{"formula": "O_i near the a-Al2O3/a-In3GaZn2O8 interface", "case": "2.3 Å into the amorphous Al2O3 from interface 1, bonded to 2 O at charge +2, bonded to 1 Al + 1 In + 1 Zn at charge -2", "xc": "r²SCAN", "remark": "one site in one model; a metastable level in HSE06; the glass itself may hold the carrier; its depth differs with its charge; the same calculation in HSE06 missed its lab check", "E(-1/-2) − E_V, with E_V of amorphous In3GaZn2O8 [eV]": 1.01}
{"formula": "C on O's site near the interface of amorphous HfO2 on amorphous In3GaZn2O8", "case": "0.5 Å into the amorphous In3GaZn2O8 from interface 1", "xc": "HISS", "remark": "one site in one model; a metastable level in HSE06; the glass itself may hold the carrier; includes a wider rearrangement of the stack; the same calculation in HSE06 missed its lab check", "E(+4/+3) − E_V, with E_V of amorphous In3GaZn2O8 [eV]": 3.18}